Calculated properties

crystal	space group	case	method	surface energy [J/m²]
Re3RuO	P-3m1	(0001) surface	r2SCAN meta-GGA	0.04